Calculated properties

Task: estimate the DFT (r2SCAN) result for VLuO3 perovskite.
Answer: net magnetic moment μ 0.40 μB per atom

Q: What does r2SCAN+rVV10 give for monoclinic Cd4SiTe6 (space group Cc, No. 9)?
A: The net magnetic moment μ is 0.00 μB per atom.